Simulation summary

interstitial H near the interface of SiO2 on Si(001) under 1.5% biaxial tension, 8.2 Å into Si, measured from interface 1, 2 Si bonds (q = +1), 1 Si bonds (q = -1) / HISS (remark: one site in one model; shallow levels aren't counted) / stable charge with the Fermi level at the VBM of Si 1 e / stable charge with the Fermi level at the CBM of Si -1 e